Simulation summary

[PBE0-D3(BJ)//ωB97X-D3(BJ)] gas-phase dissociative electron attachment e⁻ + SiBr(NMe2)2 → SiBr(NMe2)⁻ + NMe2 (remark: not checked against measurements): thermochemical threshold energy at 0 K = 1.48 eV
[r2SCAN+rVV10] slab of AlN(0001) with H₂O on one quarter of the topmost Al atoms and OH on all the others, etch step *Al + *OH + HF(g) + NH3(g) → *Al-F + H2O(g) + NH3(g) (HF turning OH into H2O, with NH3 as the proton's relay), 1.00 nm² surface cell (remark: one edge is a state of the slab's back; other bonds change too; the polar slab has an unscreened field; the saddle covers only a later part of the step; the surface is metastable, as it has a lower form): calculated gap of the thin slab with its surface states (at the transition state) = 3.40 eV
[r2SCAN+rVV10] a free-standing (112) film of 8 cation layers cut from tetragonal (P42/nmc) ZrO2, indexed on a 3.6 × 3.6 × 5.2 Å cell, with 1 × (3 O replaced by 2 N) on each face per 37 Å² cell (remark: not checked against measurements; it may have no barrier to the lower form; only metastable): effective coordination number in cation layer 7 (counted from the face with the higher vacuum level) = 5.9, effective coordination number in cation layer 8 (counted from the face with the higher vacuum level) = 4.7
[rev-vdW-DF2 on r2SCAN+rVV10 geometries] amorphous Si₂₈B₆P₄O₇₅ (BPSG, 3 B : 2 P : 14 Si), reaction P-O + HF → P-F + H-O of one molecule with one P-O bond, for one 1.56 Å P–O bond chosen for a low-energy transition state, attacked P bonded to 4 O, leaving O bonded to 1 P and 1 Si with a bond angle of 147° (remark: the same calculation in r2SCAN+rVV10 missed its lab check on reaction energies; the glass is a bond-switching model): reaction energy (from the free gas and the empty glass, negative if favourable) = -0.43 eV